DFT results

| Formula | Space group | Case | Method | DMFT magnetic-ion character of the band-edge states (lesser of the two edge values, 0 if there is no gap or a broad band defines it) [%] |
|---|---|---|---|---|
| FeGe2 | I4/mcm | double counting: fixed, kelvin: 600 | PBEsol+DMFT at 600 K with a fixed double counting | 0.0 |
| Fe2AuF3 | C2 | double counting: following, kelvin: 600 | PBEsol+DMFT at 600 K | 14 |
| VN2H2 | No. 164 | double counting: fixed, kelvin: 600 | PBEsol+DMFT at 600 K with a fixed double counting | 0.0 |
| La2Co | P-3m1 | double counting: fixed, kelvin: 600 | PBEsol+DMFT at 600 K with a fixed double counting | 0.0 |
| NaFePdF6 | No. 146 | double counting: following, kelvin: 600 | PBEsol+DMFT at 600 K | 63 |
| LaMnPO | No. 129 | double counting: following, kelvin: 600 | PBEsol+DMFT at 600 K | 34 |
| Y2Co12Ni5 | No. 12 | double counting: fixed, kelvin: 600 | PBEsol+DMFT at 600 K with a fixed double counting | 0.0 |
| Rb2FeO3 | No. 15 | double counting: following, kelvin: 600 | PBEsol+DMFT at 600 K | 38 |